According to DFT (PBEsol), GaAlAg₂Se₄ (#82) has a c13 of 53.18 GPa, a c33 of 71.90 GPa, a c44 of 23.05 GPa, a Voigt-Reuss-Hill Poisson ratio ν_VRH of 0.364, a longitudinal wave velocity of the polycrystalline aggregate of 3.988 km s⁻¹ and a transverse acoustic velocity vT in polycrystalline form of 1.843 km s⁻¹.
At the DFT (PBE) level, Ti₂ZrPb₃O₉ (#99) ((100) in-plane biaxial strain of -1.2%) shows a mean atomic volume of 14.2 Å3/atom.
At the DFT (PBE) level, Co₃ZrB₂ (#191) shows a DOS near EF (about ±0.2 eV) of 0.540 states/eV per atom.
At the PET-MAD-S 1.6 (machine-learned potential) level, Nb₃Ta₃C₂N₄ (#8) (pressurized to 7.5 GPa) shows a mean atomic volume of 10.5 Å3/atom.
At the DFT (PBE) level, KCr3O8 (C2/m) (-1% uniaxial strain along [001]) shows a largest single-site spin moment (m_max) of 2.660 μB.
According to PET-OMat-S (machine-learned potential), PdSnTe₂S₂ (#10) has a lowest Γ-point phonon frequency excluding acoustic modes (imaginary reported as negative) of 54.09 cm^-1.
At the DFT (PBEsol) level, BAlNAs (#26) shows a mean atomic volume of 12.4 Å3/atom.
According to DFT (PBEsol), NbTaLa₂O₈ (#3) (ε = +1% along [001], all other strain components zero) has a calculated minimum direct energy gap of 3.703 eV.
At the DFT (PBE) level, TaBiSr₂O₆ (#123) shows a DOS near EF (about ±0.2 eV) of 0.094 states/eV per atom.
At the LDA+SOC level, ordered AlAs₀.₅Sb₀.₅ (#25) shows a mean atomic volume of 19.9 Å3/atom.
According to DFT (PBEsol), Pb2HfZrO6 (P4/mmm) (remark: doubtful) has a hole effective mass (harmonic mean over directions) of 1.644 m_e.
At the SevenNet-0 (machine-learned potential) level, V6As5P (P-62m) (at 6 GPa) shows a mean atomic volume of 14.4 Å3/atom.